crystal & theory & shortest film–substrate distance [Å] & interfacial dipole energy [eV] \\
\hline
Fm-3m Au(111) on P21/c Ba2Bi2O5(100) & r²SCAN+rVV10 & 2.18 & 1.47 \\